Simulation summary

DFT-r2SCAN gives Co 2p in L12-ordered CoPt$_{3}$ (reference: CoTe2, in space group 164) a XPS chemical shift of 0.34 eV and an initial-state component of the XPS chemical shift of 0.83 eV.